Simulation summary

Crystal & Space group & System & Method & Remark & Result & expt. \\
\hline
Co4Al3Ge & P4/mmm & - & hybrid DFT (HSE06) & doubtful & lowest zone-center optical phonon frequency (negative if imaginary) 100.2 1/cm & - \\
orthorhombic AuSn$_{2}$ & Pnnm, #58 & - & hybrid DFT (HSE06) & without LO-TO splitting & highest phonon wavenumber at q = 0 (without LO–TO splitting) 169 1/cm & - \\
tetragonal RuCuIn & P4/nmm, #129 & - & hybrid DFT (HSE06) & - & lowest zone-center optical phonon frequency (negative if imaginary) 69.52 1/cm & - \\
orthorhombic LaGeNO$_{2}$ & Imma, #74 & - & BEEF-vdW & - & V/N 12 A^3/atom & - \\
21R-SiC & - & - & TASK & - & calculated min. direct gap 3.716 eV & SiC (3C, F-43m): smallest direct gap = 6.0 eV (298 K) \\
tetragonal TiPtHg & P4/nmm, #129 & [100]–[001] shear strain: +1.2% & DFT (PBEsol) & - & lowest zone-center optical phonon frequency (negative if imaginary) 48.68 1/cm & - \\
tetragonal TiNb$_{2}$Ru$_{3}$ & P4/mmm, #123 & - & PET-OMat-S (machine-learned potential) & - & lowest zone-center optical phonon frequency (negative if imaginary) 37.14 1/cm & - \\
monoclinic RbK2InCl4 & P2/m, no. 10 & biaxial ε_∥ = +1.5%, (001) plane & DFT (r2SCAN) & - & cell length a 7.918 Å; b-axis length 4.582 Å; c-axis lattice parameter 7.763 Å; crystal density 2.634 g cm⁻³; mean distance to the closest neighbouring atom 3.181 Å; minimum first-shell distance around In 3.233 Å & - \\
Ba2CdB2O6 & C2/m & - & r²SCAN+D3(BJ)-ATM & - & calculated min. direct gap 4.017 eV & - \\
BaPt4In & F-43m & - & DFT (PBEsol) & - & lowest zone-center optical phonon frequency (negative if imaginary) 54.53 1/cm & - \\
triclinic Sc$_{3}$CuO$_{6}$ & P$\bar{1}$, #2 & (010) plane strained biaxially by +1.5% & DFT (PBEsol) & - & V/N 11 A^3/atom & - \\
tetragonal AlHfPd$_{2}$ & P4/mmm, #123 & - & DFT (PBEsol) & - & E$_{f}$ -0.8 eV atom⁻¹ & - \\
rhombohedral Sc$_{2}$SbS & R$\bar{3}$m, #166 & - & DFT (PBEsol) & - & E$_{f}$ -1.5 eV atom⁻¹ & - \\
chalcopyrite CuAlS$_{2}$ & - & (110) plane strained biaxially by -1.5% & DFT (r2SCAN) & - & strain energy E$_{s}$ 4.254 meV/atom; average in-plane stress (σ$_{xx}$ + σ$_{yy}$)/2 (tensile > 0) -2.487 GPa & - \\
CrB-type ScSi & - & - & OFR2 & - & DOS near E$_{F}$ (about ±0.2 eV) 0.505 states/eV per atom; mean magnitude of the group velocity on the Fermi surface 4.308 10⁵ m/s & - \\
hexagonal TiPdSi & P6$_{3}$mc, #186 & - & PET-OMat-S (machine-learned potential) & - & shear modulus (VRH average) 54.27 GPa; aggregate Young's modulus Y (VRH) 144.5 GPa; elastic modulus C$_{11}$ 257.6 GPa; elastic modulus C$_{12}$ 139.9 GPa; elastic modulus C$_{13}$ 109.7 GPa; elastic modulus C$_{33}$ 141.1 GPa & - \\
rhombohedral Be$_{2}$Zn$_{3}$S$_{4}$Te & R3m, #160 & - & PET-OMAD-S (machine-learned potential) & - & elastic modulus C$_{44}$ 32.85 GPa; polycrystalline Poisson's ratio ν (Hill average) 0.286; longitudinal wave velocity of the polycrystalline aggregate 5.461 km/s; polycrystalline transverse sound velocity 2.990 km/s; Debye characteristic temperature from elastic data 373.5 K & - \\
rhombohedral GaAsO$_{3}$ & R3m, #160 & - & DFT (r2SCAN) & - & V/N 12 A^3/atom & - \\
cubic CaLiYIn & F$\bar{4}$3m, #216 & - & HSE12s+SOC & - & B$_{0}$ 39 GPa & - \\
rhombohedral Ga$_{5}$P$_{2}$As$_{2}$Sb & R3m, #160 & biaxially strained by +1% in the (10$\bar{1}$0) plane, cell otherwise fixed & DFT (PBEsol) & - & strain energy E$_{s}$ 2.194 meV/atom; average in-plane stress (σ$_{xx}$ + σ$_{yy}$)/2 (tensile > 0) 1.560 GPa & - \\
Sc4Se3SCl4 & Fmm2 & +2% biaxial strain in the (001) plane, other dimensions held & HSE06+D3(BJ) & - & calculated bandgap energy 2.5 eV & - \\
tetragonal Nb$_{7}$Au & P4/mmm, #123 & - & GFN1-xTB (tight binding) & - & B$_{0}$ 116 GPa & - \\
tetragonal CsRbNa$_{2}$S$_{2}$ & P4mm, #99 & - & r²SCAN+D3(BJ) & - & V/N 28 A^3/atom & - \\
CsIF & I4/mmm & - & DFT (PBEsol) & - & V/N 33 A^3/atom & - \\
AgAlS2 & P3m1 & +1.5% biaxial strain in the (0001) plane & DFT (r2SCAN) & - & strain energy E$_{s}$ 4.052 meV/atom; average in-plane stress (σ$_{xx}$ + σ$_{yy}$)/2 (tensile > 0) 2.300 GPa & - \\
monoclinic Ba$_{2}$LaNbO$_{6}$ & C2/m, #12 & -2% axial strain in the [100] direction & hybrid DFT (HSE06) & without LO-TO splitting & highest phonon wavenumber at q = 0 (without LO–TO splitting) 783 1/cm & - \\
cubic Ta$_{3}$Pd & Pm$\bar{3}$n, #223 & - & hybrid DFT (HSE06) & - & V/N 17 A^3/atom & - \\
tetragonal YTi$_{2}$Rh$_{3}$ & P4/mmm, #123 & - & DFT (PBEsol) & - & V/N 16 A^3/atom & - \\
rhombohedral Cd$_{4}$MgS$_{4}$Se & R3m, #160 & - & hybrid DFT (HSE06) & - & E$_{f}$ -0.9 eV atom⁻¹ & - \\
orthorhombic In$_{6}$PSb$_{5}$ & C222, #21 & [100]–[010] shear strain: +6.75% & PET-MAD-S 1.6+D3(BJ) (machine-learned potential) & - & lowest zone-center optical phonon frequency (negative if imaginary) 40.26 1/cm & - \\
orthorhombic MgZn$_{3}$Se$_{2}$Te$_{2}$ & Amm2, #38 & - & DD-r²SCANH & - & calculated bandgap energy 2.4 eV & - \\
tetragonal YSbSe & I4/mmm, #139 & - & SevenNet-0 (machine-learned potential) & - & B$_{0}$ 61 GPa & - \\